- amorphous InGaZnO4 (cooled at 270 K/ps), O atom (bonded to 2 Ga; 2.62 Å from the defect) at interstitial H (charge +1; as a hydroxyl; nearest metals Zn at 2.5 Å, In at 2.8 Å, In at 2.8 Å, Ga at 3.0 Å and In at 3.1 Å): HSE06 on r²SCAN geometries (remark: such values missed their lab check; a learned potential made the glass) electric quadrupole coupling constant C_Q of the O-17 nucleus 5.00 MHz